Computed values

| Crystal | System | Functional | Remark | Log10 of the lowest-barrier hop's rate per second (charge 0, from two H on metals to one H on metal and a hydroxyl, at 100 °C) | Log10 of the lowest-barrier hop's rate per second (charge 0, from two H on metals to one H on metal and a hydroxyl, at 250 °C) | Log10 of the lowest-barrier hop's rate per second (charge 0, from two H on metals to one H on metal and a hydroxyl, at 400 °C) |
|---|---|---|---|---|---|---|
| an O vacancy holding two H in amorphous InGaZnO4 of low density (5.24 g/cm³) | mean over sites | HSE06 + transition-state theory with r2SCAN prefactors | a learned potential made the glass; not checked against measurements | -7.5 | -1.5 | 1.9 |